Simulation summary

We ran r²SCAN on TiGaSi (space group Cmcm) (at 9 GPa) and found that its longest distance from Ga to its first shell of neighbours is 3.059 Å and its change in volume is -6.167 %. We ran r2SCAN+rVV10 on Ti₄WNi₃ (space group P4/mmm) and found that its density of states within about 0.2 eV of the Fermi level is 1.178 states/eV per atom.